With GGA-PBEsol, we obtain for MnCo2Fe9 (space group P4/mmm) (remark: doubtful) a net moment of 0.35 μB per atom.

Calculations on LaCoZn3 (space group Pm-3m) (at 15 GPa) with mBEEF yield a net moment of 0.13 μB per atom.

Calculations on Mn3Ni (space group P-4m2) (on the lattice of Mn3Rh) with GGA-PBEsol yield a net moment of 0.00 μB per atom.

Calculations on CrCo2Zn3 (space group Cmmm) with GGA-PBEsol yield a net moment of 0.80 μB per atom.

With r2SCAN meta-GGA, we obtain for BeMnTe2 (space group I-42d) (on the lattice of BeZnTe2) a net moment of 1.25 μB per atom.

With HSE06 hybrid DFT, we obtain for Na2FeRuO6 (space group R-3) (remark: doubtful) a net moment of 0.23 μB per atom.

Calculations on iridium tetrafluoride (space group Fdd2) (+1% biaxial strain in the (100) plane, other dimensions held) with r2SCAN meta-GGA yield a net moment of 0.20 μB per atom.

With DFT-LDA, we obtain for Ba2RuHgO6 (space group Fm-3m) a net moment of 0.20 μB per atom.